sX-LDA run on SnAt2, atomically thin sheet, bilayer, parallel stacking, At over Sn finished: computed minimum direct energy gap = 1.991 eV